First-principles data

Crystal & Symmetry & Case & Method & Remark & Total magnetic moment per cell [μB] & Maximum atom-resolved spin moment [μB] \\
\hline
rhombohedral RuTlF6 & R-3 & point defect Pb_{Ru}, substitution level 1/4 & LDA & - & 8 & 1.811 \\
cubic MnZnCr4S8 & F-43m & point defect Zn_{Cr}^0, periodic cell with 28 atoms & PBEsol+U & doubtful: the moment doesn't fit the electron count, so bands are partly filled on this k-mesh & 11.78 & 4.406 \\
tetragonal K2TeBr4I2 & I4/m & point defect Bi_{Te}, substitution level 1/4 & r2SCAN & doubtful: the moment doesn't fit the electron count, so bands are partly filled on this k-mesh & 0.751 & 0.093 \\
triclinic Sr4Hf3ZrO12 & P-1 & point defect N_{O} (site 6 of 6), substitution level 1/24 & r2SCAN+D3(BJ) & - & 1 & 0.696 \\
tetragonal Tl2MnSiSe4 & I-42m & point defect Tl_{Si}^0, periodic cell with 32 atoms & PBEsol & not the ground state & 19 & 4.102 \\
monoclinic RbZnI3 & C2/m & point defect I_{i}^0, periodic cell with 30 atoms & r2SCAN & - & 1 & 0.517 \\
ferroelectric LiNbO3 & R3c & neutral Li-on-Nb antisite, 40-atom cell & vdW-DF & - & 4 & 1.006 \\
Co2GeSi & R3 & neutral Ge vacancy (site 2 of 2), 32-atom cell & r2SCAN+rVV10 & doubtful: the moment doesn't fit the electron count, so bands are partly filled on this k-mesh & 5.875 & 0.748 \\
trigonal SrNi2F6 & P-31m & point defect Fe_{Ni}, substitution level 1/6 & r2SCAN+rVV10 & - & 14 & 3.600 \\
calcite-type FeBO3 & R-3c & Co substituting for Fe, 1 in 8 & r2SCAN & - & 0.998 & 4.105 \\
rhombohedral ScCuO2 & - & point defect Mo_{Sc}, substitution level 1/7 & r2SCAN & doubtful & 3 & 2.428 \\
cubic CaMnF6 & Fm-3m & point defect Sb_{Ca}, substitution level 1/4 & vdW-DF2 & - & 15 & 3.576 \\